Calculated properties

crystal	symmetry	method	remark	result
Ag2 S2 Sn1 Te2 Zn1	Aem2, #39	DFT (PBEsol)	-	N(E) within ~0.4 eV of E_F 0.323 states/eV per atom; E − E(Fmm2 ordering) 39.79 meV per atom
Co1 Ni2 Si4 W2	P3m1, #156	SevenNet-l3i5 (machine-learned potential)	doubtful: it relaxed to a cell whose proportions differ from the given one's by over 8%	average volume per atom 14 Å³ per atom